Simulation summary

Within r2SCAN+rVV10, SiHCl₃ on freestanding 1L-WS₂ (molecular adsorbate, areal density 0.72 nm⁻²) is found to have a shortest nonbonded distance from adsorbate Cl to surface S of 3.72 Å, a largest change in Si-Cl bond length on adsorption of 0.001 Å and a largest change in Si-H bond length on adsorption of 0.000 Å.